Task: estimate the HSE (33% exact exchange) result for Na-doped SnSe (10^18.35 cm⁻³) grown at 300 °C with an anion share of 0.98.
Answer: acceptor ionisation energy 0.00300 eV